[hybrid DFT (HSE06)] KLiBa2Ir2O9 (P63/mmc): energy of formation = -1.56 eV per atom
[DFT (r2SCAN)] IrGaGe (P4mm): energy of formation = -0.23 eV per atom
[r2SCAN+rVV10] MgCN2 (magnesium cyanamide) (I-42d): energy of formation = -0.25 eV per atom [observed: MgCN2 (R-3m): formation enthalpy -61 kcal/mol, or -0.661 eV/atom (298 K)]
[hybrid DFT (HSE06)] Ti5Ni4CuGaGe4 (R3m): energy of formation = -0.63 eV per atom
[r2SCAN+rVV10] MgSn2Te3 (P-3m1): energy of formation = -0.49 eV per atom
[DFT (r2SCAN)] CaNi2Al8 (Pbam): energy of formation = -0.41 eV per atom
[DFT (r2SCAN)] ZrMoGe (Cmce): energy of formation = -0.61 eV per atom
[DFT (r2SCAN)] HfWRe2N6 (Amm2): energy of formation = -0.77 eV per atom
[hybrid DFT (HSE06)] ZrSnTe3 (R-3): energy of formation = -0.64 eV per atom
[rev-vdW-DF2] B2OS2 (P-3m1): energy of formation = -1.11 eV per atom
[r2SCAN+U] Bi2Ti2O7 (bismuth pyrotitanate) (Ima2): energy of formation = -2.44 eV per atom
[DFT (r2SCAN)] PbSnO2 (P4mm): energy of formation = -1.32 eV per atom
[DFT (r2SCAN)] RbNaMgCl4 (Pnma): energy of formation = -2.15 eV per atom
[r2SCAN+rVV10] SrCN2 (strontium cyanamide) (Pnma): energy of formation = -1.01 eV per atom [observed: SrCN2 (phase not stated): formation enthalpy -72.5 kcal/mol, or -0.786 eV/atom (298 K)]
[DFT (r2SCAN)] AgAuSiSe3 (Cc): energy of formation = -0.31 eV per atom
[DFT (r2SCAN)] Hf3Sn (P63/mmc): energy of formation = -0.25 eV per atom